Calculated properties

SnTiSSe3, ultrathin sheet, uniaxially strained by -2% along a shortest lattice vector; DFT-HSE06 (remark: doubtful); vacuum work function 5.74 eV
Sn2ZrS6 (P-3m1); rev-vdW-DF2; harmonic mean of the directional hole effective masses 0.846 m₀